At the MACE-MPA-0 (machine-learned potential) level, a neutral In-on-Ga antisite in In2GaSb3 (P3m1) (24-atom cell, from the pure elements) shows a formation enthalpy of 0.01 eV.
According to SevenNet-l3i5+D3(BJ) (machine-learned potential), a neutral Ga vacancy (site 1 of 2) in GaAlN2 (P3m1) (32-atom cell, from the pure elements) has a formation enthalpy of 7.63 eV.
According to PBEsol, a neutral titanium-on-aluminum antisite (next to 7 Al and 5 Ti) in TiAl$_{3}$ (C2/m) (supercell of 24 atoms, under titanium-rich conditions) has a formation enthalpy of -0.25 eV.
At the PBE level, a neutral native arsenic interstitial in ordered Ga$_{1.5}$Al$_{0.5}$NAs (P3m1) (32-atom simulation cell, with respect to the elemental phases) shows a formation enthalpy of 2.27 eV.
At the PBEsol level, the neutral hydrogen interstitial in ZrNbW$_{2}$N$_{4}$ (Pmm2) (32-atom simulation cell, with respect to the elemental phases) shows a formation enthalpy of 1.43 eV.
According to SevenNet-0 (machine-learned potential), a neutral tin-on-silicon antisite in ordered Sn$_{0.375}$Si$_{0.125}$Ge$_{0.5}$ (Cm) (-0.5% biaxial strain in the (11-20) plane of the ordered structure, 32-atom supercell, referenced to the pure elements) has a formation enthalpy of -0.07 eV.
According to PET-OMat-S (machine-learned potential), a neutral carbon-on-silicon antisite (next to 4 Si) in Si$_{7}$C (P-43m) (supercell of 32 atoms, under silicon-rich conditions) has a formation enthalpy of -0.60 eV.
According to PBEsol, a neutral Sb-on-As antisite in CuPt-ordered Ga2AsSb (R3m) (28-atom cell, from the pure elements) has a formation enthalpy of 0.28 eV.
At the PET-OMat-S (machine-learned potential) level, a neutral aluminum-on-gallium antisite (site 1 of 2) in ordered In$_{0.5}$GaAl$_{0.5}$O$_{3}$ (R3) (40-atom simulation cell, with respect to the elemental phases) shows a formation enthalpy of -2.79 eV.
According to SevenNet-l3i5 (machine-learned potential), a neutral K interstitial in K2NaCl3 (P-3m1) (under -1.2% of biaxial strain in the (0001) plane ({111} on the underlying cubic axes), 24-atom cell, from the pure elements) has a formation enthalpy of -0.56 eV.
According to r2SCAN, a neutral Si vacancy (next to 4 Nb, 3 Sc and 2 Si) in ScNbSi2 (Pmc21) (32-atom cell, from the pure elements) (remark: doubtful: it includes the strain energy of another functional's geometry) has a formation enthalpy of 2.42 eV.
According to MACE-MPA-0+D3(BJ) (machine-learned potential), the neutral aluminum vacancy (next to 1 As, 1 P and 2 Sb) in Al$_{3}$PAsSb (Cm) (54-atom simulation cell, with respect to the elemental phases) has a formation enthalpy of 2.00 eV.